1. La2Ir3CuAl4 (P-4m2, No. 115): DFT-LDA DOS near EF (about ±0.2 eV) 0.739 states/eV per atom